With r2SCAN+rVV10, we obtain for the band of the rock of CH3 bonded to Ge (2 modes per cell) at the reacting site after the step SiH3CH3(g) → SiH3* + CH3* (at neighbouring atoms of two dimers in one row (bare Ge and bare Ge)) on otherwise H-passivated Si(001)-(2×1) surface (2.4 nm² cell) (remark: not checked against measurements; this method's intensities are noisy on Si and Ge, and weak ones by twofold or more; the product may have lower forms) an IR band intensity per simulation cell (electric field along the surface normal) of 0.0 km/mol.

Calculations on the band of the Si-O stretch of OH bonded to Hf and Si (mixed with the motion of the slab's own bonds; one mode per cell) at the reacting site after the step Hf-O-H* + HfCl4 → Hf-O-HfCl3* + HCl (earlier: HfCl4 binds at O-H and loses Cl as HCl, then H2O replaces the grafted group's Cl with OH, releasing HCl (three times)) on SiO2(101) (α-cristobalite, 4.9 single silanols/nm²) (1.6 nm² cell) with rev-vdW-DF2 (remark: not checked against measurements; the product may have lower forms; less sure, as it couples to atoms that were held) yield an IR band intensity per simulation cell (electric field along the surface normal) of 4.3 km/mol.